| compound | theory | remark | result |
|---|---|---|---|
| one magnesium atom on free-standing monolayer 1H-MoSe2 with oxygen in place of one selenium of the upper face | RPBE on r2SCAN+rVV10 geometries | not checked against measurements | penetration barrier from above, relative to the landing site 4.02 eV; Ea for penetration of the sheet from below, from the landing site 3.47 eV |
| isolated Br atom on unsupported monolayer MoS2 (1H phase) with one upper-surface S vacancy | r2SCAN+rVV10 | r2SCAN+rVV10 missed the one such barrier measured; bonds of the sheet break open; the atom probably desorbs more easily than it passes | barrier to pass through the sheet from where it lands, from above 8.19 eV; permeation barrier from below, referenced to the landing site 6.29 eV |